{"formula": "orthorhombic Ti2ZrBa3O9", "sg": "Amm2", "case": "(001) biaxial strain, ε = +2%", "xc": "PBEsol", "effective mass of electrons [m_e]": 0.75}
{"formula": "Si5GeN8", "sg": "Cc", "xc": "LAK", "effective mass of electrons [m_e]": 0.48}
{"formula": "tetragonal SnSi3O8", "sg": "P-4m2", "xc": "r2SCAN", "effective mass of electrons [m_e]": 0.75}
{"formula": "trigonal GeBi2Sb2Te7", "sg": "P3m1", "xc": "rev-vdW-DF2", "remark": "doubtful: the gap is so narrow that the bands may be inverted", "effective mass of electrons [m_e]": 0.11}
{"formula": "triclinic Li3Te4TaO12", "sg": "P1", "xc": "PBE", "effective mass of electrons [m_e]": 1.54}
{"formula": "trigonal ScGe2SbTe5", "sg": "P3m1", "xc": "GLLB-SC", "effective mass of electrons [m_e]": 0.54}
{"formula": "monoclinic Ge4S2SeTe", "sg": "Pm", "xc": "rev-vdW-DF2", "remark": "doubtful", "effective mass of electrons [m_e]": 0.44}
{"formula": "hexagonal AlN", "sg": "P63/mmc", "xc": "LDA", "effective mass of electrons [m_e]": 0.30}
{"formula": "monoclinic Sn3Ge2SiN8", "sg": "C2/m", "case": "+2% strain along [001], no Poisson relaxation", "xc": "PBEsol", "effective mass of electrons [m_e]": 0.14}
{"formula": "tetragonal SnMg8SiGe2", "sg": "I4/mmm", "xc": "r2SCAN", "effective mass of electrons [m_e]": 0.19}
{"formula": "hexagonal MgO", "sg": "P63mc", "xc": "PBE", "effective mass of electrons [m_e]": 0.34}
{"formula": "β-quartz SiO2", "case": "+4.5% uniaxial deformation along [1-100]", "xc": "PBE", "effective mass of electrons [m_e]": 0.52, "expt.": "SiO2 (amorphous): electron mass 0.5 m_e (film, tunnelling effective mass, thermally grown thin oxide, Fowler-Nordheim tunnelling)"}
{"formula": "monoclinic SiGe5N8", "sg": "Pm", "case": "+1.6% biaxial strain parallel to (001), zero out-of-plane strain", "xc": "r2SCAN", "effective mass of electrons [m_e]": 0.27}
{"formula": "Ba2LaNbO6", "sg": "Pmm2", "xc": "PBEsol", "effective mass of electrons [m_e]": 1.46}
{"formula": "PbZnS2", "sg": "R-3m", "xc": "PBE+SOC", "remark": "doubtful: the gap is so narrow that the bands may be inverted", "effective mass of electrons [m_e]": 0.23}
{"formula": "SiGe", "sg": "P3m1", "xc": "LDA", "remark": "doubtful: the gap is so narrow that the bands may be inverted", "effective mass of electrons [m_e]": 0.24}
{"formula": "SrPb2Zr2Nb2O12", "sg": "R-3m", "xc": "PBE", "effective mass of electrons [m_e]": 0.54}
{"formula": "hexagonal AlBaBO3F2", "sg": "P-62c", "case": "-1.5% uniaxial deformation along [0001]", "xc": "WC", "effective mass of electrons [m_e]": 0.45}
{"formula": "monoclinic Mo3WS6Se2", "sg": "Cm", "case": "under 1.5 GPa", "xc": "TASK", "effective mass of electrons [m_e]": 0.62}
{"formula": "InBiSeTe2", "case": "two-dimensional crystal", "xc": "revPBE", "effective mass of electrons [m_e]": 0.28}
{"formula": "monoclinic SnK5As3", "sg": "P21/c", "case": "(001) biaxial strain, ε = +0.5%", "xc": "mBJ", "effective mass of electrons [m_e]": 0.39}
{"formula": "rhombohedral TaBiCs4Cl12", "sg": "R-3m", "case": "+1% biaxial strain parallel to (0001), zero out-of-plane strain", "xc": "WC", "remark": "doubtful", "effective mass of electrons [m_e]": 4.49}
{"formula": "hexagonal Na3Sb", "sg": "P63/mmc", "xc": "PBE+D3(BJ)", "effective mass of electrons [m_e]": 0.06}
{"formula": "Se3Cl2", "sg": "P21/c", "case": "-2.4% uniaxial strain along [100]", "xc": "r²SCAN+D3(BJ)", "effective mass of electrons [m_e]": 0.82}